{"formula": "CePtSb", "sg": "F-43m", "xc": "r2SCAN+rVV10", "absolute local spin moment on Ce including SOC [μ_B]": 0.89, "total spin moment (SOC included) [μB per formula unit]": 0.99}
{"formula": "PuHfBr6", "sg": "C2/m", "xc": "r2SCAN+rVV10", "E_hull [meV per atom]": 55, "energy of cohesion [eV per atom]": 4.07, "mass density [g/cm^3]": 5.81, "formation energy per atom including spin-orbit coupling [eV per atom]": -1.623}
{"formula": "KLiS", "sg": "P63/mmc", "xc": "DFT (r2SCAN)", "E_f [eV per atom]": -1.4}
{"formula": "C6H16F4N2Si", "sg": "P21", "xc": "r2SCAN+rVV10", "silicon electric field gradient (Vzz) [×10²¹ V/m²]": -1.61, "asymmetry parameter η of the Si EFG tensor": 0.25}
{"formula": "AmS2O9", "sg": "P-1", "xc": "DFT (r2SCAN)", "average net Bader charge per Am atom [e]": 2.72, "average net Bader charge per S atom [e]": 4.02, "average net Bader charge per O atom [e]": -1.19}
{"formula": "CaCo3", "sg": "R-3m", "xc": "DFT (r2SCAN)", "Co–Co nearest-neighbor distance [Å]": 2.38, "Ca–Co nearest-neighbor distance [Å]": 2.96}
{"formula": "Na2ReO3", "sg": "P63/mcm", "xc": "DFT (r2SCAN)", "energy separation ΔE to the next valence band [eV]": 0.00}
{"formula": "YFeO4", "sg": "I41/amd", "xc": "r2SCAN+U shifted to the HSE06 gap", "index of refraction at 589 nm for light polarized perpendicular to the c-axis": 3.26, "c-axis refractive index at 589 nm": 4.33}
{"formula": "Pd8In2Sn", "sg": "Immm", "xc": "DFT (r2SCAN)", "average Bader volume per Pd atom [Å3]": 17.4, "average Bader volume per In atom [Å3]": 16.0, "average Bader volume per Sn atom [Å3]": 15.4}
{"formula": "Au2Ga2SeS3", "sg": "C2", "xc": "DFT (r2SCAN)", "mh* (∥ b) [mₑ]": 0.86, "hole mass 2° off the bc-plane normal [mₑ]": 1.1, "hole effective mass at 2° from the c axis [mₑ]": 4.8}
{"formula": "Ba2Pd6AuBi", "sg": "R-3", "xc": "DFT (r2SCAN)", "remark": "metallic, and in good metals electrons carry most of the heat", "Pugh's ratio B/G": 4.60, "longitudinal wave speed cL [km s⁻¹]": 3.38, "transverse elastic wave velocity vt [km s⁻¹]": 1.39, "mean sound speed [km s⁻¹]": 1.57, "θ_Debye [K]": 164, "κph,min [W/mK]": 0.42}
{"formula": "K3Bi2PuS6", "sg": "C2/m", "xc": "hybrid DFT (HSE06)", "calculated minimum direct energy gap [eV]": 2.79}
{"formula": "Y2Pt9Sn", "sg": "P4/mmm", "xc": "DFT (r2SCAN)", "remark": "metallic, and in good metals electrons carry most of the heat", "Pugh's ratio B/G": 2.76, "longitudinal wave speed cL [km s⁻¹]": 4.17, "transverse elastic wave velocity vt [km s⁻¹]": 2.06, "mean sound speed [km s⁻¹]": 2.31, "θ_Debye [K]": 269, "κph,min [W/mK]": 0.70}
{"formula": "Sc2Pt3Si5", "sg": "Cmc21", "xc": "DFT (r2SCAN)", "average Bader volume per Sc atom [Å3]": 10.5, "average Bader volume per Pt atom [Å3]": 23.5, "average Bader volume per Si atom [Å3]": 13.2}
{"formula": "CaPt4In", "sg": "F-43m", "xc": "DFT (r2SCAN)", "calcium electric field gradient (Vzz) [×10²¹ V/m²]": 0.00, "indium electric field gradient (Vzz) [×10²¹ V/m²]": 0.00}
{"formula": "iron(II) hydroxychloride", "sg": "P21/c", "xc": "r2SCAN+U", "3d orbital population per Fe atom (occupied states)": 6.2, "normalized first moment of the occupied Fe 3d projected density of states about the VBM [eV]": -3.25, "2p orbital population per O atom (occupied states)": 5.2, "normalized first moment of the occupied O 2p projected density of states about the VBM [eV]": -4.69, "1s orbital population per H atom (occupied states)": 0.3, "normalized first moment of the occupied H 1s projected density of states about the VBM [eV]": -7.35}